Computed values

[DFT (r2SCAN)] tetragonal intermetallic NbRhPdPt [I-4m2, No. 119]: ΔHf = -0.58 eV/atom
[DFT (r2SCAN)] ScCo2Zn10 [Cmcm]: ΔHf = -0.14 eV/atom
[DFT (r2SCAN)] orthorhombic Ba4GdSbO8 [Cmmm, No. 65]: ΔHf = -2.87 eV/atom
[DFT (r2SCAN)] trigonal calcium palladium neptunium oxide CaPdNpO6 [P-31c, No. 163]: ΔHf = -2.29 eV/atom